Simulation summary

According to rev-vdW-DF2, PtGa<sub>8</sub>Ge<sub>3</sub>Br<sub>32</sub> (C2/m) has a volume of 31.9 Å³/atom.
At the HSE06+D3 level, CuCdGaS3 (C2221) shows a computed E<sub>g</sub>^dir of 2.04 eV, a computed SOC-corrected band gap of 2.04 eV, a volumetric mass density of 4.69 g/cc and a ΔE vs. competing phases of 21 meV atom⁻¹.
According to r2SCAN, a (101) slab of In<sub>8</sub>Ru(PF<sub>6</sub>)<sub>7</sub>F<sub>6</sub> (P-1) has a specific surface energy of 0.07 J/m^2.
According to r²SCANh, MnGaSi (I4/mmm) has a computed energy gap of 0.00 eV.